Calculated properties

Q: What does r2SCAN+U give for Ni₃Mo₂O₈(TeO₃) (C2/m, #12)?
A: The ΔHf is -1.60 eV per atom.

Q: What does r2SCAN+rVV10 give for defect chalcopyrite magnesium gallium selenide?
A: The ΔHf is -0.93 eV per atom.

Task: estimate the r²SCAN result for LiScAs₂O₇ (C2, #5).
Answer: ΔHf -2.13 eV per atom

Task: estimate the r2SCAN+rVV10 result for KMgBr₂Cl (P2₁/m, #11).
Answer: ΔHf -1.94 eV per atom

Task: estimate the r2SCAN+U result for Tl₃VF₆ (R3̄m, #166).
Answer: ΔHf -2.47 eV per atom

Q: What does r²SCAN give for EuYbSi₄N₇ (P6₃mc, #186)?
A: The ΔHf is -1.41 eV per atom.

Q: What does r2SCAN+rVV10 give for BiNF3 (C2/c)?
A: The ΔHf is -2.02 eV per atom.

Task: estimate the r²SCAN result for Rh₂UO₆ (P4₂/mnm, #136).
Answer: ΔHf -1.99 eV per atom